DFT results

Q: What does HSE06 on r2SCAN geometries give for an O atom (of a hydroxyl; neighbours Ga at 1.93 Å (which has 4 O), In at 2.22 Å (5 O); H at 0.974 Å; 0.97 Å from the defect) at interstitial H (charge -1; as a hydroxyl; nearest metals In at 2.6 Å, Ga at 2.6 Å, Ga at 3.1 Å, In at 3.3 Å and Ga at 3.4 Å) in amorphous InGaZnO4 of low density (5.53 g/cm³) (remark: such values missed their lab check; a learned potential made the glass; metals trap two of the electrons, and in HSE06 such forms are almost never as stable as charge +1; the sign means little, as η is near 1)?
A: The C_Q(¹⁷O) is 7.02 MHz and the electric-field-gradient (EFG) asymmetry η is 0.81.

Task: estimate the rev-vdW-DF2//r2SCAN+rVV10 result for (2,4-dimethylpentadienyl)(ethylcyclopentadienyl)ruthenium adsorbed on a full inhibitor layer of (dimethylamino)trimethylsilane (bound by SiMe3(NMe2) + H* → SiC3H9* + C2H7N; 0.7 per nm²) on methylated amorphous SiO₂ with 2.8 Si-CH₃/nm² and 1.4 OH/nm² (model of SiOCH) (1.45 nm² supercell) (remark: not checked against measurements; one patch of a glass that a learned potential made; the slab may have a lower form).
Answer: E_ads of the molecule (negative = bound) -0.62 eV

Q: What does RPBE-D3//r2SCAN+rVV10 give for SiMe3(NMe2) adsorbed on bare monoclinic HfO2(-111) (non-dissociative adsorption, θ = 0.76 nm⁻²) (remark: not checked against measurements)?
A: The adsorption energy (negative if bound) is -1.19 eV.

Task: estimate the transition-state theory on optB88-vdW//r2SCAN+rVV10 result for the reaction [C3H7O]* + Hf(NMe2)4 → NMe2* + [C3H7O]Hf(NMe2)3 (Hf(NMe2)4 = tetrakis(dimethylamido)hafnium) at a full inhibitor layer of isopropanol (bound by iPrOH → C3H7O* + ½ H2; 3.8 per nm²) on bare Ru(0001) (1.57 nm² cell, gas at 10 Pa) (remark: not checked against measurements; from a constrained structure, not a true saddle; the separated products may be too high; the top may be a constrained point on the way into the layer; with estimated vibrations).
Answer: log10 of net reaction events per site per second at 150 °C, disregarding competing reactions -13.0, log10 of net reaction events per site per second at 250 °C, disregarding competing reactions -11.8 and log10 of net reaction events per site per second at 350 °C, disregarding competing reactions -10.9